Simulation summary

* cubic CrPd12 (Im-3): r²SCAN (remark: not the ground state) near-Fermi-level density of states (DOS, window half-width ≈ 0.4 eV) 1.380 states/eV per atom, electron spin polarization in an energy window around EF 35.42 %, largest atomic spin magnetic moment 3.123 μB
* orthorhombic TlNbF8 (Amm2): r²SCAN volume per atom 13 Å³ per atom
* orthorhombic Y4SiPTeSe (Imma), C2/m order with 100% unlike pairs: r2SCAN+SOC (remark: doubtful: it includes the strain energy of another functional's geometry) enthalpy of formation -1.6 eV atom⁻¹
* trigonal In4NP3 (P3m1): r²SCAN C44 28.72 GPa, νH 0.308, HV (empirical estimate) 5.027 GPa, longitudinal wave speed cL in a polycrystal 4.856 km/s, polycrystalline transverse sound velocity 2.557 km/s, elastic Debye temperature θD 298.9 K
* rhombohedral Na2CrO4 (R-3), +1% biaxial strain in the (0001) plane, other dimensions held: LDA computed Eg 2.9 eV
* tetragonal WNi5Al4 (P4/mmm), +3% biaxial strain in the (001) plane, other dimensions held: r2SCAN+SOC near-Fermi-level density of states (DOS, window half-width ≈ 0.2 eV) 0.615 states/eV per atom
* orthorhombic ScCoGeC (Pmc21): HSE06 enthalpy of formation 0.1 eV atom⁻¹
* cubic perovskite TlNiF3: MACE-MPA-0 (machine-learned potential) volume per atom 14 Å³ per atom
* tetragonal CoSn2 (I4/mcm): LDA near-Fermi-level density of states (DOS, window half-width ≈ 0.2 eV) 0.530 states/eV per atom
* NbIr4Al (F-43m): r²SCAN near-Fermi-level density of states (DOS, window half-width ≈ 0.2 eV) 0.865 states/eV per atom
* hexagonal Zr12AlSi5C6 (P-62m): OFR2 computed Eg 0.0 eV
* BaPdP2 (Cmcm): PBEsol near-Fermi-level density of states (DOS, window half-width ≈ 0.2 eV) 0.341 states/eV per atom